{"formula": "SiOCH model surface of methylated a-SiO₂ (2.8 Si-CH₃/nm², 1.4 OH/nm²)", "case": "reaction O-H* + Si2Cl6 → O-Si(SiCl3)Cl2* + HCl, 1.45 nm² supercell", "xc": "rev-vdW-DF2//r²SCAN+rVV10", "remark": "r2SCAN+rVV10 missed its lab check on barriers; one patch of a glass that a learned potential made; the slab may have a lower form", "activation energy from the adsorbed state [eV]": 0.84, "transition-state energy referenced to the reactants at infinite separation [eV]": 0.34}
{"formula": "Si(100)-(2×1), with one H on each dimer atom", "case": "reaction Si-H* + Mo(NMe2)4 → Si-NMe2* + MoH(NMe2)3 (Mo(NMe2)4 = tetrakis(dimethylamido)molybdenum), 1.18 nm² cell", "xc": "optB88-vdW//r²SCAN+rVV10", "remark": "r2SCAN+rVV10 missed its lab check on barriers; an electron probably moves on adsorption; from a constrained structure, not a true saddle", "activation energy from the adsorbed state [eV]": 0.99}
{"formula": "a-HfO₂ (6.7 OH/nm²)", "case": "reaction SiMe2(tBu)(NMe2) → SiMe2(tBu)* + NMe2* (with further changes of bonds; SiMe2(tBu)(NMe2) = (tert-butyl)(dimethylamino)dimethylsilane), 1.19 nm² supercell", "xc": "rev-vdW-DF2//r²SCAN+rVV10", "remark": "r2SCAN+rVV10 missed its lab check on barriers; a lower path may exist; one patch of a glass that a learned potential made", "activation energy from the adsorbed state [eV]": 1.98, "transition-state energy referenced to the reactants at infinite separation [eV]": 1.01}
{"formula": "Si₀.₅Ge₀.₅(100)-(2×1), with one H on each dimer atom", "case": "etch step (*Ge)(*GeH)(*Si)SiH + H2O(g) → (*Ge)(*Si)SiH(OH) + *GeH2 (H2O breaking the Si-Ge dimer bond), Si site with initial d(Si–H) = 1.49 Å, d(Si–Si) = 2.36 Å, d(Si–Ge) = 2.40, 2.45 Å, 1.22 nm² supercell", "xc": "r²SCAN+rVV10", "remark": "this method missed its lab check on barriers; one random arrangement of the alloy", "activation barrier relative to the adsorbed state [eV]": 1.14, "energy of the TS referenced to the separated reactants [eV]": 0.95, "reverse activation energy [eV]": 1.68, "effective activation energy Ea,eff (largest uphill climb from any state to a later one) [eV]": 1.14}
{"formula": "β-Si3N4(0001) with 6.0 OH and 6.0 NH per nm²", "case": "reaction MoF6 → MoF5* + F* (opening one of the surface's Si-N bonds), 1.50 nm² cell", "xc": "optB88-vdW//r²SCAN+rVV10", "remark": "r2SCAN+rVV10 missed its lab check on barriers; a lower path may exist; includes a surface proton's move; other bonds change too; the slab has a lower form", "activation energy from the adsorbed state [eV]": 2.82}